| Compound | Space group | Method | ε′(633 nm) | ε″(633 nm) |
|---|---|---|---|---|
| Cu2HfGa | Fm-3m | r2SCAN | 6.9 | 20 |